Simulation summary

| formula | space group | system | method | DOS within ~0.2 eV of E_F [states/eV per atom] |
|---|---|---|---|---|
| (1 0 0) PtNi2Cu5 surface | I4/mmm, tetragonal | 7.2 Å thin film | DFT-LDA | 0.985 |